{"compound": "HfCdBi2O6", "space_group": "R3, rhombohedral", "method": "r²SCAN", "electrons per atom (filled shells, Bi 6s)": 1.8, "band centre from the valence band top (filled shells, Bi 6s) [eV]": -8.11, "electrons per atom (filled shells, Bi 6p)": 1.3, "band centre from the valence band top (filled shells, Bi 6p) [eV]": -3.49, "electrons per atom (filled shells, Cd 4d)": 9.9, "band centre from the valence band top (filled shells, Cd 4d) [eV]": -6.58}
{"compound": "Sn4Sr3", "space_group": "Immm, orthorhombic", "method": "r²SCAN", "electrons per atom (filled shells, Sn 5s)": 1.6, "band centre from the Fermi level (filled shells, Sn 5s) [eV]": -7.54, "electrons per atom (filled shells, Sn 5p)": 3.3, "band centre from the Fermi level (filled shells, Sn 5p) [eV]": -2.39}
{"compound": "Ti2TaB4", "space_group": "Immm", "method": "r²SCAN", "electrons per atom (filled shells, Ti 3d)": 2.9, "band centre from the Fermi level (filled shells, Ti 3d) [eV]": -2.00, "electrons per atom (filled shells, Ta 5d)": 3.9, "band centre from the Fermi level (filled shells, Ta 5d) [eV]": -4.21, "electrons per atom (filled shells, B 2p)": 2.6, "band centre from the Fermi level (filled shells, B 2p) [eV]": -4.72}
{"compound": "V3Mn8Al", "space_group": "P3m1", "method": "r²SCAN", "electrons per atom (filled shells, V 3d)": 3.9, "band centre from the Fermi level (filled shells, V 3d) [eV]": -1.76, "electrons per atom (filled shells, Mn 3d)": 5.8, "band centre from the Fermi level (filled shells, Mn 3d) [eV]": -2.57, "electrons per atom (filled shells, Al 3p)": 2.7, "band centre from the Fermi level (filled shells, Al 3p) [eV]": -3.53}
{"compound": "Mn2NiAl", "space_group": "I-4m2", "method": "r²SCAN", "electrons per atom (filled shells, Mn 3d)": 5.7, "band centre from the Fermi level (filled shells, Mn 3d) [eV]": -3.20, "electrons per atom (filled shells, Ni 3d)": 8.9, "band centre from the Fermi level (filled shells, Ni 3d) [eV]": -2.42, "electrons per atom (filled shells, Al 3p)": 2.8, "band centre from the Fermi level (filled shells, Al 3p) [eV]": -3.74}
{"compound": "Pd3CuS", "space_group": "P21", "method": "r²SCAN", "electrons per atom (filled shells, Pd 4d)": 9.3, "band centre from the Fermi level (filled shells, Pd 4d) [eV]": -2.82, "electrons per atom (filled shells, Cu 3d)": 9.7, "band centre from the Fermi level (filled shells, Cu 3d) [eV]": -2.45, "electrons per atom (filled shells, S 3p)": 4.4, "band centre from the Fermi level (filled shells, S 3p) [eV]": -5.63}
{"compound": "Mg4Ni3Rh", "space_group": "R-3m", "method": "r²SCAN", "electrons per atom (filled shells, Ni 3d)": 9.1, "band centre from the Fermi level (filled shells, Ni 3d) [eV]": -1.62, "electrons per atom (filled shells, Rh 4d)": 9.0, "band centre from the Fermi level (filled shells, Rh 4d) [eV]": -2.28}
{"compound": "Ga3Ir4Sc", "space_group": "P4/mmm, tetragonal", "method": "r²SCAN", "electrons per atom (filled shells, Ga 4p)": 2.2, "band centre from the Fermi level (filled shells, Ga 4p) [eV]": -4.90}